Calculated properties

| Compound | Symmetry | System | Functional | Remark | Result |
|---|---|---|---|---|---|
| H/Si(110) at a coverage of one H on every top-layer Si atom | - | etch step (*Si)(*SiH)2SiH + HBr(g) → (*Si)(*SiH)2SiBr + H2(g) (HBr replacing H), lateral cell size: 1.25 nm² | r2SCAN+rVV10 | - | Si-Br distance at the transition state (a bond that the reaction forms) 2.77 Å; H-H distance at the transition state (a bond that the reaction forms) 0.86 Å; bromine–hydrogen separation in the transition state for the bond that breaks 1.94 Å; silicon–hydrogen separation in the transition state for the bond that breaks 1.78 Å; lower bound on the imaginary frequency of the transition state 631 1/cm |
| (0001)-oriented α-Al₂O₃ with a hydroxylated surface (15.3 bridging OH sites/nm²) | - | band of the rock of CH3 bonded to Si (the 2nd highest in wavenumber of 3 such; 2 modes per cell) at the reacting site after the step O-H* + SiMe3(NMe2) → O-SiMe3* + HNMe2, slab model with a cell area of 1.4 nm² | r2SCAN+rVV10 | such values missed their lab check in r2SCAN+rVV10; the product may have lower forms | lowest harmonic frequency in the band 754 1/cm; upper end of the band's harmonic frequency range 776 1/cm |
| wurtzite Al0.75Sc0.25N with Y on 8.33% of the cation sites | - | (0001) film at +1% biaxial strain, one quasi-random Al32Sc12Y4N48 cell, uniform polarization reversal through the layered hexagonal structure | r2SCAN meta-GGA | the same calculation in r2SCAN+rVV10 missed its lab check; real films switch at far lower fields | intrinsic coercive field from the maximum slope of the switching path, forward 22.4 MV/cm; intrinsic coercive field from max. dE/dP along the path, backward switching 20.7 MV/cm |
| Ga dangling bond (backed by three N) with added OH near the interface of SiO2 on the polar faces of GaN | - | d = 0.7 Å into GaN, interface 1: Ga-polar GaN(0001)/SiO₂ | HSE06 hybrid DFT | one site in one model; a lower structure may be missing; the passivant also bonds to other atoms; the defect moves or rebonds away from this site; this method missed its lab check | ε(+2/0) − E_VBM, GaN 2.17 eV |
| monoclinic ZrO2 | P21/c | Ge on Zr's site next to a vacancy of O, charge 0, on the O site with 3 Zr at 2.05 to 2.16 Å | r2SCAN meta-GGA | - | Bader effective charge of an individual O atom at a distance of 2.1 Å from the defect center -1.31 e; Bader effective charge of an individual O atom at a distance of 2.3 Å from the defect center -1.31 e; Bader effective charge of an individual Zr atom at a distance of 2.6 Å from the defect center 2.62 e; Bader effective charge of an individual O atom at a distance of 2.7 Å from the defect center -1.31 e; Bader effective charge of an individual O atom at a distance of 2.8 Å from the defect center -1.30 e; Bader effective charge of an individual O atom at a distance of 2.9 Å from the defect center -1.34 e |
| In_Li defect at the (112̄0) 180° domain wall in R3c LiNbO₃ | - | Y-type domain wall, defect charge +2, position (0.25, 0.25, 0.25) referred to the paraelectric parent's rhombohedral cell, one defect per 82 Å² in the wall plane | r2SCAN+rVV10 | - | shortest indium bond at the most stable domain-wall position 2.07 Å; net atomic charge of In from Bader analysis, most stable site at the DW 1.98 e; distance from In to its nearest bonded neighbor in the preferred domain 2.08 Å; Q_B(In), lower-energy domain 1.98 e |
| the reaction O2* → 2 O* on N-terminated ε-TaN(10-11) | - | - | harmonic transition-state theory on rev-vdW-DF2 | this method missed its lab check on barriers; probably too high; it probably has a faster way to split; no saddle, as the path falls straight to the products; a reactant or product has no intact minimum | lg(k_rev/s⁻¹) at 300 °C, site-normalised, unit coverages -25.7 |
| Ag_5 on graphene | - | no chemical reaction with the support | DFT (PBEsol) | the same calculation in r2SCAN+rVV10 missed its lab check | energy of the heaped or upright form less the flat-lying form -0.14 eV |
| gaseous SbCl4⁻ | - | singlet, anion of: antimony tetrachloride | ωB97X-D3(BJ) | - | zero-point energy 0.111 eV; lowest harmonic vibrational wavenumber 76 1/cm; max. harmonic vib. freq. 368 1/cm |
| hydrogen interstitial near the interface between monoclinic HfO₂(001) and amorphous SiO₂ | - | site in a-SiO₂ at 6.3 Å from interface no. 1, bound to 1 O in the +1 state and to 1 Si in the -1 state | HSE06 hybrid DFT | one site in one model; its depth differs with its charge | total spin magnetisation in charge state -1 0.00 μ_B; minimum bond length at the H atom (H–Si bond), charge state -1 1.484 Å; atomic charge of H in the intrinsic atomic orbital basis, charge state -1 -0.20 e |
| gas-phase dissociative ionization e⁻ + IrCp(CO)(N2) → IrCp(N2)⁺ + CO + 2 e⁻ | - | - | PBE0-D3(BJ)//ωB97X-D3(BJ) | not checked against measurements | thermochemical threshold at 0 K 9.64 eV |
| an As dangling bond (backed by two Ga and one In) with added F near the interface of Al2O3 on In0.5Ga0.5As(110) | - | 1.0 Å into the In0.5Ga0.5As from interface 2, the lower (110) face of In0.5Ga0.5As against Al2O3 | HSE06 hybrid DFT | one site in one model; the passivant doesn't stay bonded at the defect; the defect moves or rebonds away from this site; its depth differs with its charge; this method missed its lab check | isotropic part of the 75As hyperfine tensor at the atom with the largest spin, charge state -1 46.1 MHz |
| substitutional Ru on one Si site 4.4 Å below the Si-terminated C54-TiSi₂(111) surface | - | a < b < c setting | rev-vdW-DF2 | this method missed its lab check on pure metals; the clean surface is partly reconstructed | E_f(Ru_Si) with respect to solid Ru and Si 1.10 eV |
| ZrO₂:Y (Pca2₁, 6.25% cation-site substitution, 1.56% of O sites vacant for charge balance) | - | (111) film, 0% biaxial strain, Zr₃₀Y₂O₆₃ SQS cell, homogeneous polarization switching via the tetragonal phase | HSE06 on r2SCAN+rVV10 geometries | - | computed band gap E_g (at the transition state) 5.16 eV |
| decomposition of adsorbed CHCHCCHCH to adsorbed CHCHCCH and adsorbed CH on the Cu(111) surface | - | - | harmonic transition-state theory on rev-vdW-DF2 | this method missed its lab check on barriers | log10 k_fwd (s⁻¹) at 200 °C -8.4; log10 k_fwd (s⁻¹) at 300 °C -4.6; log10 k_fwd (s⁻¹) at 400 °C -1.9; lg(k_rev/s⁻¹) at 300 °C, site-normalised, unit coverages 7.4 |
| RhO(CH₂CHCH₂)* → Rh(CH₂CHCH₂)* + O* on Rh(211) | - | - | RPBE//rev-vdW-DF2 | this method puts whole depositions too far uphill | ΔE_rxn (species adsorbed separately) -0.34 eV |
| aqueous-phase scission of the germanium–oxygen bond in GeCl(OH)₂-OGeH₃ (a molecular model for GeO₂) by HF | - | associative attack at 1 molar etchant, with 3 more water molecules included explicitly | ωB97M-V/SMD//B3LYP-D4 | this method missed its lab check | relative electronic energy of the product complex (separated reactants set to zero) -52.9 kJ mol⁻¹ |
| Ta | #229 | self-supporting film (orientation (110), thickness 1.87 nm), 8 monolayers | r2SCAN meta-GGA | - | density of states at the Fermi level 1.22 states/(eV atom) |
| Sn adsorbed on free-standing monolayer 1T-SnSe₂ | - | - | r2SCAN+rVV10 | depends on the cell's size; a carrier spreads over the cell; not checked against measurements | binding energy of the free neutral atom to the sheet (positive if bound) 3.14 eV |
| Ti₃SiC₂ | #194 | W diffusion via vacancies, substituting for Si, as a complex with a vacant Si site | r2SCAN meta-GGA | this method missed its lab check | diffusion activation energy at constant vacancy concentration 1.27 eV |
| gaseous GeEt4 | - | name: tetraethylgermane | ωB97M-V without VV10//ωB97X-D3(BJ) | - | dipole moment μ 0.00 D |
| Ru(C₂H₅) + O → Ru(C₂H₄) + OH reaction with all species adsorbed on Ru(101̄5) | - | - | harmonic transition-state theory on optB88-vdW//rev-vdW-DF2 | the same calculation in rev-vdW-DF2 missed its lab check on barriers | common logarithm of the rate constant of the forward reaction in s⁻¹ per site, at 200 °C and unit coverages 1.0; common logarithm of the rate constant of the forward reaction in s⁻¹ per site, at 300 °C and unit coverages 3.1; common logarithm of the rate constant of the forward reaction in s⁻¹ per site, at 400 °C and unit coverages 4.7; lg(k_rev/s⁻¹) at 300 °C, site-normalised, unit coverages 2.7 |
| amorphous Ga-Zn-O with Ga:Zn = 1:1 | - | O atom (bonded to 1 Ga and 3 Zn at 1.90 to 2.24 Å), melt-quench model no. 2, without defects | r2SCAN meta-GGA | such values missed their lab check; a learned potential made the glass | NQCC C_Q for ¹⁷O 3.35 MHz; electric-field-gradient (EFG) asymmetry η 0.63 |
| hydroxylated α-quartz SiO₂(0001) (9.7 geminal silanols/nm²) | - | etch step (*O)SiF3 + H2(g) → *OH + SiHF3(g) (H2 breaking the last Si-O back bond; once the site has reacted with 1 HF), lateral cell size: 1.44 nm² | HSE06-D3(BJ)//r2SCAN+rVV10 with a CCSD(T) cluster correction | r2SCAN+rVV10 missed its lab check on barriers | intrinsic activation barrier (referenced to the adsorbed reactants) 2.41 eV; transition-state energy relative to the separated reactants 2.31 eV; reverse barrier height measured from the adsorbed product state 1.63 eV |
| amorphous InGaZnO4 | - | O atom (bonded to 2 In and 1 Ga; 2.33 Å from the defect) at an O vacancy holding two H (charge +2; as one H on metal and a hydroxyl; the missing O was bonded to 3 In and 1 Zn; nearest metals In at 1.8 Å, Zn at 2.0 Å, In at 2.4 Å, In at 2.6 Å and Ga at 3.5 Å) | r2SCAN meta-GGA | such values missed their lab check; a learned potential made the glass; includes a lasting rearrangement of the glass | NQCC C_Q for ¹⁷O 6.52 MHz; electric-field-gradient (EFG) asymmetry η 0.23 |
| polar orthorhombic (Pca21) ZrO₂ with Te on 12.5% of the cation sites | - | zero stress, single Zr₂₈Te₄O₆₄ SQS cell, homogeneous polarization switching with polar and spacer layers interchanged | r2SCAN+rVV10 | this method missed its lab check; real films switch at far lower fields | intrinsic coercive field from the maximum slope of the switching path, forward 24.9 MV/cm; intrinsic coercive field from max. dE/dP along the path, backward switching 21.8 MV/cm |
| the gas-phase dissociative ionization e⁻ + SeHPh → SePh⁺ + H + 2 e⁻ | - | - | PBE0-D3(BJ)//ωB97X-D3(BJ) | not checked against measurements | thermochemical threshold at 0 K 11.10 eV |
| regular Si-Si bond near the interface of SiO2 on relaxed Si0.25Ge0.75(001) | - | 0.7 Å into the Si0.25Ge0.75 from interface 2, total charge 0, reaction: Si-Si + H2 → Si-H + H-Si | r2SCAN meta-GGA | one path at one site in one model; not checked against measurements | energy change of the reaction (products minus reactants) -0.39 eV |
| Ge in place of one Pd atom in the top plane of the Pd(100) surface | - | - | rev-vdW-DF2 | - | height of Ge relative to the top atomic plane of the clean surface -0.17 Å; off-site displacement of Ge 0.17 Å; distance from the germanium atom to its nearest palladium neighbor 2.63 Å; Bader charge of the germanium atom 0.48 e; maximum host-atom displacement 0.11 Å |
| OH-covered m-HfO₂(001) with 7.6 nm⁻² bridge-bonded OH | - | etch step *Hf + *OH + HCl(g) + H2O(g) → *Hf-Cl + H2O(g) + H2O(g) (HCl turning OH into H2O, with H2O as the proton's relay), in-plane supercell area: 1.06 nm2 | r2SCAN+rVV10 | - | equilibrium length of the newly formed Hf-Cl bond in the optimized product structure 2.51 Å |
| gaseous ZrCl4(AsH3) | - | name: (arsine)tetrachlorozirconium | B2GP-PLYP-D3(BJ)//ωB97X-D3(BJ) | not checked against measurements | first vertical ionization energy 10.32 eV; adiabatic ionisation energy 9.55 eV; E(neutral) − E(anion) with both at the neutral equilibrium geometry 0.97 eV; adiabatic electron affinity (AEA) 1.44 eV; anion VDE 1.84 eV |
| the Al vacancy on Al-terminated θ-CuAl2(211) | - | ideal cut, lowest-energy termination | RPBE + transition-state theory with r2SCAN vibrations | the same calculation in r2SCAN missed its lab check on pure metals' adatoms; this ideal face wouldn't be stable in equilibrium | log10 of the in-plane defect diffusivity perpendicular to [1̄11] in cm²/s at 300 °C -6.0; decimal logarithm of the thickness-weighted surface mass diffusivity δD in cm³/s at 100 °C, across [1̄11], in the stoichiometric crystal -21.1; decimal logarithm of the thickness-weighted surface mass diffusivity δD in cm³/s at 300 °C, across [1̄11], in the stoichiometric crystal -17.0; decimal logarithm of the thickness-weighted surface mass diffusivity δD in cm³/s at 400 °C, across [1̄11], in the stoichiometric crystal -15.9 |